With BEEF-vdW on rev-vdW-DF2 geometries, we obtain for an ordered monolayer of the carboxylic acid C12H25NO2 (R-COOH → RCOO* + ½ H2, R = 11-aminoundecyl) on bare Ni(111) surface (4.81 molecules per nm², 1 per cell) (remark: not checked against measurements; uncertain by about 0.2 μB) an adsorption-induced change in the spin magnetic moment of the ferromagnetic slab of 0.2 μB per molecule. With r2SCAN+rVV10 on rev-vdW-DF2 geometries, we obtain for an ordered monolayer of the carboxylic acid C19H38O2 (R-COOH → RCOO* + ½ H2, R = octadecyl) on bare Co(0001) (3.81 molecules per nm², 1 per cell) (remark: not checked against measurements; uncertain by about 0.2 μB) an adsorption-induced change in the spin magnetic moment of the ferromagnetic slab of 0.4 μB per molecule.